{"compound": "HfO2 (amorphous, bare surface)", "system": "reaction HfCp(NMe2)3 → Hf(C5H5)(NMe2)2* + NMe2* (HfCp(NMe2)3 = (cyclopentadienyl)tris(dimethylamido)hafnium), 1.19 nm² surface unit cell", "method": "r2SCAN+rVV10", "remark": "this method missed its lab check on barriers; one patch of a glass that a learned potential made", "transition-state energy (relative to the separated reactants) [eV]": -2.85}